Simulation summary

formula, space group, case, functional, remark, result, observed
C40 NbSi2(0001), P6_222, 13.1 Å thick film, DFT (r2SCAN), -, surface energy 2.40 J/m2, -
AuBaGa2, Cmcm, -, DFT (r2SCAN), -, lattice constant a 4.367 Å; lattice constant b 12.46 Å; lattice constant c 7.297 Å; density 7.928 g/cm³; mean distance to the nearest neighbour 2.849 Å; shortest distance between two atoms 2.654 Å, -
Al4Ga2AsP5, P1, -, WC, -, volume 20.9 Å³/atom, -
GeNiTi, Pnma, -, MACE-MPA-0 (machine-learned potential), -, volume 14.1 Å³/atom, -
HfWSi, Pnma, "Au substituting for Hf, 1 in 8", vdW-DF3-opt1, doubtful: it includes the strain energy of another functional's geometry, substitution energy 2.88 eV, -
α-B(10-11), -, 8.0 Å thick film, hybrid DFT (HSE06), -, calculated band gap 0.00 eV, bulk B (phase not stated): band gap = 1.55 eV (298 K)
AgCu2La8(1 1 0), C2/m, 5.0 Å thick film, DFT (r2SCAN), -, density of states within about 0.2 eV of the Fermi level 1.647 states/eV per atom, -
F6Rb3Rh, P-1, "neutral fluorine vacancy defect (site 1 of 3), supercell of 30 atoms", DFT-LDA, -, net spin moment of the cell 1 μB; largest spin moment on one atom 0.776 μB, -